Ge-I, nearest-neighbor $\mathrm{In_{Ge}}$–$\mathrm{N_{Ge}}$ pair, at the measured lattice, charge -1, spin 1/2, about C3v symmetry, nucleus: Ge with 1 N at 2.06 Å and 3 Ge at 2.49 to 2.51 Å, with the most spin, mean of 3 alike | HSE06 (remark: the cell is far too small for this state; sensitive to the k-mesh; the isotropic part lacks core polarization) | isotropic ⁷³Ge hyperfine coupling a: -68.6 MHz | axial ⁷³Ge hyperfine coupling b (A∥ = a + 2b): -2.35 MHz
rutile GeO$_2$, $\mathrm{Cr_{Ge}}$ defect, charge -1, spin 3/2, about D2h symmetry, nucleus: Ge with 6 O at 1.84 to 1.92 Å, 3.43 Å from the atom with the most spin, mean of 4 alike | HSE06 (remark: the isotropic part lacks core polarization) | isotropic ⁷³Ge hyperfine coupling a: -1.09 MHz | axial ⁷³Ge hyperfine coupling b (A∥ = a + 2b): -0.10 MHz